DFT results

Calculations on a nearest-neighbor N_O–Ti_Hf pair in monoclinic hafnium(IV) oxide (space group P21/c) (charge 0, spin 1/2, on the O site with 3 Hf at a mean 2.08 Å, about C1 symmetry, nucleus: Hf with 6 O at 2.02 to 2.27 Å and 1 N at 2.22 Å, 2.22 Å from the atom with the most spin) with PBEsol on HSE06 geometries (remark: hardly checked against measurements for such a metal; this charge is never the stable one; the isotropic part lacks core polarization) yield a ¹⁷⁷Hf isotropic hyperfine parameter a_iso of -13.5 MHz and a ¹⁷⁷Hf anisotropic hyperfine parameter b (A∥ = a + 2b) of -0.34 MHz.